Computed values

TASK predicts that the (100) surface of CdHg4S2Se3 in I-4m2 (8.5 Å film) has an ionization potential (IP) of 5.62 eV.